Computed values

| formula | symmetry | system | method | remark | result |
|---|---|---|---|---|---|
| initially bare Cu(111), after adsorbing 9.1 S per nm² | - | 0.66 nm² cell | r²SCAN+rVV10 | a rebuilt layer, which a real surface needn't reach | average Bader charge on added S atoms coordinated to 7 Cu -0.73 e; average S-Cu distance for added S with 7 bonded Cu neighbors 2.402 Å |
| single H trapped at an O vacancy in amorphous In–Ga–O with an In:Ga cation ratio of 3:1 | - | charge +1, with H bonded to Ga at 1.76 Å, In at 1.86 Å, and 2.58 Å from the nearest O | r2SCAN meta-GGA | a learned potential made the glass; this method's wavenumbers just missed their lab check | ω_max of H (harmonic) 1372 cm^-1; Q_B(H) -0.43 e |
| gas-phase dissociative ionization e⁻ + GaMe2(CH2tBu) → GaMe2 + CH2tBu⁺ (rearranged) + 2 e⁻ | - | - | PBE0-D3(BJ)//ωB97X-D3(BJ) | not checked against measurements | thermochemical threshold E_th(0 K) 9.41 eV |
| CuAl2 | No. 140 | off-center F on the Cu site | r2SCAN meta-GGA | - | point-defect relaxation volume from a 192-site supercell calculation 5.2 Å3; nearest defect atom–Al distance 1.81 Å; distance of the F defect atom from the centre of its site 1.48 Å |
| amorphous Ga-Zn oxide (Ga:Zn = 1:1) | - | O atom (bonded to 3 Ga; 3.10 Å from the defect) at an O vacancy (charge +2; the missing O was bonded to 2 Ga and 1 Zn; nearest metals Zn at 2.7 Å, Ga at 2.7 Å, Ga at 3.1 Å, Zn at 3.7 Å and Ga at 3.8 Å) | r2SCAN meta-GGA | such values missed their lab check; a learned potential made the glass; the sign means little, as η is near 1 | C_Q (e²qQ/h) of ¹⁷O -6.52 MHz; η_Q 0.97 |
| gas-phase negative ion formation via e⁻ + MnOBr → MnBr + O⁻ | - | - | CCSD(T)//ωB97X-D3(BJ) | not checked against measurements | thermochemical threshold E_th(0 K) 2.55 eV |
| Ti(OMe)4 adsorbed on Si(100)-(2×1), with one H on each dimer atom | - | coverage 0.85 per nm², intact | r²SCAN+rVV10 | not checked against measurements; counts from the monomer, though the vapour can be largely dimers | adsorption energy E_ads (negative = exothermic) -0.53 eV |
| gaseous ScI2⁻ | - | singlet, anion of: scandium diiodide | B2GP-PLYP-D3(BJ)//ωB97X-D3(BJ) | - | ΔE_elec(triplet − singlet) 0.19 eV |
| wurtzite AlN with Zn on 12.5% of the cation sites and Si on 12.5% of the cation sites | - | stress-free, one quasi-random Al36Zn6Si6N48 cell, single domain | DFT-LDA | the same calculation in r2SCAN+rVV10 missed its lab check | piezoelectric strain coefficient d33 5.1 pm/V; piezoelectric strain coefficient d31 -2.3 pm/V; piezoelectric strain coefficient d15 -3.5 pm/V; substrate-clamped piezoelectric response d33,f along c 3.76 pm/V |
| Sc atom inserted into amorphous Al2O3 | - | charge +2, Fermi level at mid-gap, mean over cells' lowest sites | HSE06 on r²SCAN geometries | not checked against measurements; a learned potential made the glass; an electronic state is unsure; charge or spin leaves the guest in some cells | formation energy with μ_Sc set to the energy of an isolated Sc atom -6.35 eV |
| AlN | - | iridium atom occupying an aluminum lattice site, in its lowest form at each charge | HSE06 hybrid DFT | not checked against measurements | (0/+) donor level above the valence band 2.29 eV; dε(+1/0)/dP, referenced to the VBM 7 meV/GPa; pressure coefficient of E_C − ε(+1/0) 36 meV/GPa |
| InGaZnO4 with an amorphous structure | - | O atom (bonded to 1 Ga and 2 Zn; to 2 In and 1 Zn without the defect; 1.78 Å from the defect) at interstitial H (charge -1; as a hydroxyl; nearest metals Zn at 2.2 Å, Ga at 2.4 Å, Ga at 2.6 Å, In at 2.7 Å and Ga at 3.1 Å) | r2SCAN meta-GGA | not checked against measurements; a learned potential made the glass; the structure isn't a minimum in HSE06; metals trap two of the electrons, and in HSE06 such forms are almost never as stable as charge +1; includes a lasting rearrangement of the glass; without the cell's charged background, about 0.2 eV higher per unit of positive charge; with the core hole its sign may differ | initial-state ΔBE(O 1s) vs. the O mean in the defect-free film -0.37 eV; O 1s BE shift (initial state only, same atom, defective minus pristine) -0.66 eV |
| aqueous conversion of [Ta(O2)2(OH)3]²⁻ (distorted pentagonal bipyramidal, singlet, ligand bound by 4 O) to [TaO(O2)2(OH)]²⁻ (pentagonal pyramidal, singlet, ligand bound by 4 O) | - | balanced by liquid water; ligand, in any protonation state: peroxide | LC-ωPBE-D3(BJ)/SMD//B3LYP-D4 with no outer waters | not checked against measurements | standard Gibbs energy difference (products − reactants) at 25 °C 9.8 kJ mol⁻¹ |
| wurtzite GaN with 50% Sc on the cation sublattice, the Sc atoms occupying only every other basal plane | - | stress-free, Ga24Sc24N48 cell, single domain | r²SCAN+rVV10 | not checked against measurements | piezoelectric coefficient e33 1.63 C m⁻²; piezoelectric coefficient e31 -0.41 C m⁻²; piezoelectric coefficient e15 -0.30 C m⁻²; e31,eff of a substrate-clamped thin film -1.39 C m⁻² |
| am-HfO2 with a surface OH concentration of 6.7 per nm² | - | surface Hf atom (bonded to 7 O, and to O of the adsorbate; 3.7 Å below the adsorbate-free surface's top heavy atom) beside reacted HCOOH (split into CHO2 (on Hf) and H (on O)), coverage 0.84 per nm² | PBEsol ΔSCF on r²SCAN+rVV10 geometries | its lab check passed, but had no case like this; one small patch, and a learned potential made the glass; other products may be lower; less sure for a transition metal in a compound | Hf 4f7/2 binding energy shift relative to the substrate peak 0.39 eV |
| Ru | No. 194 | suspended 0.61 nm diameter [10-10]-oriented nanowire, 10 atoms per repeat | RPBE on rescaled r²SCAN geometries | functionals differ widely on its moments | DOS at E_F 1.85 states/(eV atom) |
| amorphous Al2O3 with 7.2 F per nm² | - | MoOCl4 adsorbed, 1.11 nm² cell | r²SCAN+rVV10 | includes a rearrangement of the surface; one patch of a glass that a learned potential made; the slab has a lower form | closest approach of the molecule's Cl to any surface Al atom 2.33 Å; closest approach of the molecule's Mo to any surface F atom 2.27 Å; maximum Mo-Cl bond elongation upon adsorption 13 %; sum of the Bader net atomic charges over the adsorbed molecule 0.02 e |
| 4-layer stack of H-MoTe2 in AbA BcB AbA BaB stacking | - | sites lettered from the bottom, anions in capitals | HSE06-D3(BJ) on r²SCAN+rVV10 geometries | not checked against measurements | electrostatic potential difference (vacuum above minus vacuum below) 0.1 mV; 2D electric polarization along the upward surface normal 0.001 pC/m |
| C | No. 227 | hydrogen in an interstitial position, charge -1, D3d symmetry, local vibrational mode: the 2nd highest of 2, a bend or wag of H across its bonds to C and C, 2-fold degenerate | r2SCAN meta-GGA | - | harmonic vibrational wavenumber 1505 cm^-1; wavenumber ν̃ in the harmonic approximation from the smaller displacement set of the XC functional comparison 1507 cm^-1 |
| rutile polymorph of TiO2 | - | (111) film strained 50% of the way to the lattice of RhO2, space group C2/m, the ideal rutile cell's axes a ≤ b, single domain at 0 K and fixed strain | r²SCAN+rVV10 with PBEsol's Born charges and ε∞ | this method missed its lab check; its symmetry isn't settled; undoped rutile TiO2 comes out much too soft | lowest principal static dielectric constant 126; middle principal value of the diagonalised static permittivity tensor 261; largest eigenvalue of the static dielectric tensor 369 |
| the reaction CH3N(CH3)CH2CHN(CH2)CH2* → CH2CHN(CH2)CH2* + N(CH3)2* on Si-terminated NiSi2(111) | - | - | harmonic transition-state theory on optB88-vdW//rev-vdW-DF2 | the same calculation in rev-vdW-DF2 missed its lab check on barriers | log10 k_f(200 °C) in s⁻¹ 2.9; log10 k_f(300 °C) in s⁻¹ 4.6; log10 k_f(400 °C) in s⁻¹ 5.8; log10(k_rev/s⁻¹) at 300 °C, per site at unit coverages -3.7 |
| amorphous In-Ga oxide (In:Ga = 1:2) | - | In atom (neighbours O at 2.10, 2.16, 2.18, 2.21, 2.23 and 2.45 Å; nearest metal Ga at 3.18 Å; 4.3 Å from the defect) at an O vacancy (charge +1; the missing O was bonded to 1 In and 2 Ga; nearest metals Ga at 1.8 Å, Ga at 2.0 Å, In at 2.3 Å, In at 3.3 Å and Ga at 3.5 Å) | LAK on r²SCAN geometries | a learned potential made the glass; it may ionize in a larger cell; this form is never the stable one in HSE06 | local s spin magnetization inside the PAW sphere 0.004 electrons; p-orbital spin population in the atom's PAW sphere 0.002 electrons; d spin density integrated over the atom's PAW sphere 0.001 electrons |
| polar orthorhombic HfO2 (space group 29) with cation-site Zn at 9.38% and compensating O vacancies on 4.69% of the O sublattice | - | stress-free, one quasi-random Hf29Zn3O61 cell | DFT-LDA | not checked against measurements | computed bandgap energy (counting any defect levels) 3.37 eV |
| amorphous multicomponent oxide with In, Ga and Zn cations in a mole ratio of 5:1:3 | - | O atom (bonded to 2 In and 1 Zn at 1.91 to 2.13 Å), defect-free, quenched sample 3 | LAK on r²SCAN geometries | such values missed their lab check; a learned potential made the glass | C_Q (e²qQ/h) of ¹⁷O 3.05 MHz |
| oxygen interstitial defect in amorphous In-Ga-Zn oxide of metal composition In:Ga:Zn = 2:3:1 | - | at a site where it rests at charge 0 as a peroxide ion, with O bonded to Ga at 2.06 Å, Ga at 2.24 Å, In at 2.28 Å, and O bonded to In at 2.19 Å, In at 2.45 Å | HSE06 (relaxed in HSE06) | a learned potential made the glass; not checked against measurements, and a related check on crystals missed; one site in one model | (-/0) acceptor level below the conduction band 0.35 eV; (2-/-) double acceptor level below the conduction band 1.05 eV; (2-/0) transition level above the valence band 1.98 eV; (-/0) acceptor level above the valence band 2.33 eV; (2-/-) double acceptor level above the valence band 1.63 eV |
| V_O defect in amorphous In-Zn oxide, In/Zn = 1/1 | - | 162-atom sample no. 4 | HISS + transition-state theory with r²SCAN prefactors | a learned potential made the glass; not checked against measurements; the highest saddle's energy is only estimated | log10 of the defect diffusion coefficient in cm²/s at 400 °C, with the Fermi level at the CBM and trapping at charge 0 -13.5 |
| a-Si3N4 with 4.3 NH2/nm² and 4.3 NH/nm² | - | (2,4-dimethylpentadienyl)(ethylcyclopentadienyl)ruthenium adsorbed, 1.16 nm² cell, gas at 10 Pa | transition-state theory on HSE06-D3(BJ)//r²SCAN+rVV10 | not checked against measurements; one patch of a glass that a learned potential made; the slab has a lower form | log10 θ_mol,eq (fractional, non-reactive) at 250 °C -4.6 |
| SiBr2I2 adsorbate on the silicon-terminated (112) face of tetragonal-phase WSi2 | - | - | rev-vdW-DF2 | this method missed its lab check on binding energies; an adsorbate has partly split; a pose with a barely broken bond is lower; some starts fell apart, so it may be short-lived | Gibbs free energy change on adsorption (harmonic) at 200 °C and 10 Pa 0.03 eV; Gibbs free energy change on adsorption (harmonic) at 300 °C and 10 Pa 0.29 eV; Gibbs free energy change on adsorption (harmonic) at 400 °C and 10 Pa 0.54 eV |
| BCl3* dissociation to BCl2* + Cl* at the (110) surface of molybdenum | - | - | RPBE//rev-vdW-DF2 | - | activation energy from the adsorbed reactant 0.10 eV; saddle-point energy with respect to the gaseous reactant -0.86 eV |
| gaseous Si(OtBu) | - | name: (tert-butoxo)silicon | ωB97X-D3(BJ) | - | zero-point vibrational energy (ZPVE) 3.446 eV |
| Li3Zn2Sn4 | P63/mmc | r2SCAN structure | r²SCAN + SOC + Boltzmann transport with a constant mean free path | not checked against measurements | transverse Lorentz-force magnetoresistance Δρ/ρ (mean over three axes, B × MFP = 100 T nm) 5.0 %; transverse Lorentz-force magnetoresistance Δρ/ρ (mean over three axes, B × MFP = 1000 T nm) 130 %; ordinary (orbital) longitudinal magnetoresistance averaged over three axes at a field–mean-free-path product of 100 T nm 0.80 %; ordinary (orbital) longitudinal magnetoresistance averaged over three axes at a field–mean-free-path product of 1000 T nm 8.8 % |
| trisilylamine adsorbed on bare Ge(100), with buckled dimers (p(2×2)) | - | coverage 0.78 per nm², reacted: split into Si3NH8 (on Ge) and H (on Ge), 1 Si-H bond opened | ωB97M-V//r²SCAN+rVV10 | the same calculation in r2SCAN+rVV10 missed its lab check; other products may be lower | E_ads for reactive adsorption from the gas phase (negative if exothermic) -2.18 eV |